Calculated properties

When Zr<sub>2</sub>Mn<sub>3</sub>Fe (Ama2, #40) is calculated with r2SCAN, the elastic constant (C44) is 59.7 GPa, the elastic constant (C55) is 64.8 GPa and the elastic constant (C66) is 75.3 GPa.
When SrCaY2Se4 (P2/m) is calculated with r2SCAN+rVV10, the elastic constant (C44) is 58.8 GPa, the elastic constant (C55) is 58.2 GPa, the elastic constant (C66) is 43.8 GPa, the elastic constant (C15) is -22.1 GPa, the elastic constant (C25) is 22.7 GPa and the elastic constant (C35) is 0.6 GPa.
We ran r2SCAN on SrLa<sub>4</sub>Al<sub>5</sub> (P4/mmm, #123) and found that its elastic constant (C11) is 61.6 GPa, its elastic constant (C12) is 34.0 GPa, its elastic constant (C13) is 39.9 GPa, its elastic constant (C33) is 60.3 GPa, its elastic constant (C44) is 46.5 GPa and its elastic constant (C66) is 49.4 GPa.
When Ag3InAl2Se6 (I-4) is calculated with r2SCAN+rVV10, the elastic constant (C11) is 74.9 GPa, the elastic constant (C12) is 52.8 GPa, the elastic constant (C13) is 51.4 GPa, the elastic constant (C33) is 64.8 GPa, the elastic constant (C44) is 16.1 GPa and the elastic constant (C66) is 23.2 GPa.